Computed values

- reduced-density amorphous InGaZnO4 (ρ = 5.24 g cm⁻³), O atom (bonded to 2 Ga and 1 Zn at 1.82 to 2.03 Å), defect-free, melt-quenched sample 3: r2SCAN (remark: such values missed their lab check; a learned potential made the glass) ¹⁷O C_Q 3.98 MHz, EFG asymmetry parameter η 0.67